Simulation summary

Calculations on yttrium cobaltite (Pnma, no. 62) with HSE06 yield a calculated smallest direct band-gap energy Eg,dir of 3.18 eV and a calculated energy gap including spin-orbit interaction of 3.17 eV.